Computed values

AgAu₄ (R-3m) was studied in EAM (force field), where its lowest optical phonon at the zone centre (negative if imaginary) equals 29.22 cm⁻¹. Within PET-OMAD-S (machine-learned potential), C₂MoSi (P6₃mc) is found to have a lowest optical phonon at the zone centre (negative if imaginary) of 64.77 cm⁻¹. Within PBE+D3(BJ), ordered BiSbSe₀.₅Te₂.₅ (Cm) is found to have a lowest optical phonon at the zone centre (negative if imaginary) of 33.91 cm⁻¹. Au₄LuZr (C2/m) was studied in PET-MAD-S 1.6 (machine-learned potential), where its lowest optical phonon at the zone centre (negative if imaginary) equals 68.39 cm⁻¹. CoAuSi2 (Pmn21) was studied in SevenNet-l3i5 (machine-learned potential), where its lowest optical phonon at the zone centre (negative if imaginary) equals 29.98 cm⁻¹. HfNZr (Pmn2₁) was studied in PBE, where its lowest optical phonon at the zone centre (negative if imaginary) equals 32.19 cm⁻¹. LaSi2NbO8 (I-4m2) was studied in PBEsol, where its lowest optical phonon at the zone centre (negative if imaginary) equals 82.33 cm⁻¹, its mean electronic relative permittivity equals 4.614, its long-wavelength refractive index (mean over directions) equals 2.148 and its birefringence (extraordinary less ordinary index) equals 0.086. Ni₂Pd₄Si₃ (Amm2) was studied in PBEsol, where its lowest optical phonon at the zone centre (negative if imaginary) equals 81.06 cm⁻¹. Within PET-OMAD-S (machine-learned potential), HfZr (R-3m) is found to have a lowest optical phonon at the zone centre (negative if imaginary) of 49.26 cm⁻¹. Pb2ZrTiO6 (Amm2) was studied in PBEsol, where its lowest optical phonon at the zone centre (negative if imaginary) equals -48.90 cm⁻¹. Within EAM (force field), Cu₃Ni₂ (Immm) is found to have a lowest optical phonon at the zone centre (negative if imaginary) of 91.94 cm⁻¹. Within SevenNet-l3i5 (machine-learned potential), Ru2ZnGe (P4/mmm) is found to have a lowest optical phonon at the zone centre (negative if imaginary) of 80.17 cm⁻¹. C₂SiTa (P3m1) was studied in SevenNet-l3i5 (machine-learned potential), where its lowest optical phonon at the zone centre (negative if imaginary) equals 147.2 cm⁻¹. Within PBEsol, N₂OSiTi (Cc) is found to have a lowest optical phonon at the zone centre (negative if imaginary) of 142.9 cm⁻¹. B3N2P (Cm) was studied in MACE-MPA-0 (machine-learned potential) (remark: doubtful), where its lowest optical phonon at the zone centre (negative if imaginary) equals 121.7 cm⁻¹. BrN₃SnTi₂ (P4/mmm) was studied in PET-OMat-S (machine-learned potential), where its lowest optical phonon at the zone centre (negative if imaginary) equals 60.02 cm⁻¹.